DFT results

Compound	Symmetry	Case	Method	Remark	Result
beta-SiC	-	carbon divacancy, 3C polytype, charge +1, spin 1/2, about Cs symmetry, nucleus: C with 4 Si at 1.87 to 1.90 Å, 1.87 Å from the atom with the most spin, mean of 2 alike, the higher in isotropic coupling's size of 2 such	HSE06	-	carbon-13 contact hyperfine coupling 26.8 MHz; anisotropic ¹³C HFC A_aniso (A∥ = A_iso + 2A_aniso) 5.69 MHz; net unpaired spin inside the atomic Voronoi polyhedron 0.057 electrons; l = 0 projected spin population in the atom's PAW sphere 0.005 electrons; p contribution to the site's PAW-sphere spin magnetisation 0.029 electrons
tetragonal P42/nmc HfO2 with Sr substituting 3.12% of the cation sites and charge-compensating vacancies on 1.56% of the O sites	-	lattice-matched to the polar phase's (001) plane under -3% biaxial strain, own minimum-energy orientation, cation disorder from a single Hf31SrO63 SQS	HSE06 on r2SCAN+rVV10 geometries	not checked against measurements; the tetragonal cell is distorted, and is tetragonal only on average	calculated band gap (counting any defect levels) 5.8 eV
amorphous In-Ga-Zn-O (In:Ga:Zn = 1:3:2)	-	O atom (neighbours Ga at 1.93 Å (which has 4 O), Ga at 1.96 Å (3 O), Ga at 2.01 Å (4 O), In at 2.41 Å (5 O); 2.36 Å from the defect) at an O vacancy (charge 0; the missing O was bonded to 3 Ga; nearest metals Ga at 1.4 Å, Ga at 1.7 Å, Ga at 2.1 Å, Ga at 3.5 Å and Ga at 3.5 Å)	r²SCAN	such values missed their lab check; a learned potential made the glass	¹⁷O quadrupole coupling constant (C_Q) -3.94 MHz; EFG asymmetry parameter η 0.34
Br atom loss from gaseous CFBr to form CF	-	-	ωB97M-V//ωB97X-D3(BJ)	not checked against measurements	dissociation energy at 0 K 2.65 eV
formation of [Zn(C7H6N2)(OH)(H2O)2]⁺ from [Zn(H2O)6]²⁺ and C7H5N2⁻ with release of 3 H2O in aqueous solution	-	ligand, in any protonation state: benzimidazole	r2SCAN-D4/SMD//B3LYP-D4 with no outer waters	the same calculation in ωB97M-V/SMD missed its lab check; the method's mean absolute error on like measurements is 8.8 log units	common logarithm of the equilibrium binding constant at 25 °C 10.6
elementary step *SiHI → *SiH + *I on tetragonal-phase MoSi2(110) with mixed Mo/Si termination	-	-	optB88-vdW//rev-vdW-DF2	not checked against measurements	ΔrE for separately adsorbed species -0.49 eV
AlCl3 adsorbed on Ge(111), with one H on each top Ge atom	-	coverage 0.80 per nm², intact	ωB97M-V//r2SCAN+rVV10	not checked against measurements	energy of adsorption from half an isolated Al2Cl6 molecule -0.03 eV
hexagonal La2O3	P-3m1	As on La's site	r²SCAN	-	QTAIM charge of the As atom with the defect in the +2 charge state 2.80 e; QTAIM charge of the As atom with the defect in the 0 charge state 1.71 e
S at the symmetric tilt GB in hcp Ru with boundary plane (10-12) and tilt axis [1-210]	-	substituted for Ru, areal solute concentration 2.92 atoms/nm²	LAK + Landauer transport	the same calculation in r2SCAN missed its lab check on pure metals' clean boundaries; may not be converged	solute contribution to the specific grain boundary resistance 0.078 fΩ m²; RA product 0.629 fΩ m²; mean reflection coefficient for electrons 52.3 %; area-normalized Landauer conductance 0.8324 ×10¹⁵ S/m²
the reaction CH3C(CH2)OH* → CH3C(CH)OH* + H* on Ru/Si-terminated CsCl-type RuSi(110)	-	-	optB88-vdW//rev-vdW-DF2	the same calculation in rev-vdW-DF2 missed its lab check	ETS − EIS, with the adsorbed reactant as initial state 1.10 eV; transition-state energy relative to the gas-phase reactant 0.17 eV
SiO2 on Si(001) under 1.5% biaxial tension	-	O atom (bonded to 2 Si at 1.63 to 1.64 Å with an angle of 133°; 2.5 Å from the defect's centre; 2.8 Å into the amorphous SiO2 from the interface) at an O vacancy (charge 0; 2.6 Å into the amorphous SiO2 from the interface) in a stack	HSE06	one small model of the interface	ground-state IAO charge of O -0.92 e
regular O atom near the interface of amorphous Al2O3 on β-Ga2O3(-201)	-	5.0 Å into the amorphous Al2O3 from interface 1, total charge +1, reaction: O-H → H on another O, sought towards the channel's middle	HSE06 + transition-state theory with a kT/h prefactor	one path at one site in one model; the products have a lower arrangement; not checked against measurements	decadic logarithm of the ZPVE-corrected rate constant of the reverse reaction in s⁻¹ at 125 °C 7.4; decadic logarithm of the ZPVE-corrected rate constant of the reverse reaction in s⁻¹ at 400 °C 9.9